DFT results

ordered Ge$_{0.25}$Si$_{0.75}$O$_{2}$ (#81), +2.4% (001) biaxial strain
functional: PBE
remark: doubtful
directionally averaged hole effective mass (harmonic mean): 4.104 m_e

ordered Sn$_{0.5}$Si$_{0.25}$Ge$_{0.25}$O$_{2}$ (#47), biaxially strained by +1% in the (001) plane, cell otherwise fixed
functional: PBEsol
directionally averaged hole effective mass (harmonic mean): 1.684 m_e
strain energy: 3.775 meV atom⁻¹
mean in-plane normal stress in the tension-positive convention: 5.946 GPa